Computed values

r2SCAN predicts that Ga₃Nd₅(110) in I4/mcm, #140 (outermost layer half a plane of Ga, subsurface 2 Nd) has a work function Φ of 3.4 eV.

r2SCAN gives NiCo₃La₂P₄(001) in P-4m2, #115 (outermost layer half a plane of La, subsurface P) a work function Φ of 1.8 eV.